DFT results

Crystal; Space group; System; Theory; Remark; Result; measured
tetragonal Hf₂NiZr; No. 123; (110) surface, 4.5 Å film; mBEEF; -; work function Φ 3.96 eV; -
orthorhombic CdSe₃Te₂Zn₄; No. 44; -; PBEsol; -; bulk modulus K 56 GPa; -
La8Ag2Al; C2/m; (010) surface, 7.7 Å film; r2SCAN+SOC; doubtful: the cells may differ in a second way, such as a distortion that only some of them made, so their differences needn't come from the stated change; density of states within about 0.2 eV of the Fermi energy 1.304 states/eV per atom; -
orthorhombic SSn; No. 36; freestanding sheet, 3 layers; r²SCAN; -; E_vac − E_VBM 4.80 eV; SSn (Pnma): ionisation energy = 4.71 eV (single crystal, 300 K, XPS)
orthorhombic IrRu₅Ti₆; No. 71; (001) surface, 6.5 Å film; optB88-vdW; doubtful: it includes the strain energy of another functional's geometry; surface formation energy 2.77 J m-2; -
cubic MoRhZr₂; No. 225; neutral antisite Mo on the Rh sublattice, 32-atom cell, from the pure elements; LDA; doubtful: it includes the strain energy of another functional's geometry; E_f 1.94 eV; -
orthorhombic HfPV₂; No. 63; neutral B interstitial, 24-atom cell, from the pure elements; PBEsol; -; E_f -0.23 eV; -
tetragonal Co₂Si₂Zr; No. 139; In dopant on a Co site, 25% In; SCAN; -; density of states within about 0.4 eV of the Fermi energy 0.478 states/eV per atom; -
tetragonal CuGa₄La₂Rh₃; No. 115; Sn dopant on a Ga site (site 2 of 3), 1 in 16; r2SCAN+SOC; -; density of states within about 0.4 eV of the Fermi energy 0.655 states/eV per atom; -
tetragonal CdMgSTe; No. 123; -; PET-MAD-S 1.6 (machine-learned potential); -; atomic volume 23.6 Å³ per atom; -
B19 IrW; -; (001) surface, 4.8 Å film; r²SCAN; -; surface formation energy 2.59 J m-2; -
In8Te2Se3S3; -; sheet; r²SCAN; doubtful; E_vac − E_VBM 5.76 eV; -